strontium aluminum tantalate in P4/mmm, #123, initial structure: P4/mmm, variant 2 by GGA-PBEsol → E − E(P4/mmm, form 1) 8.47 meV per atom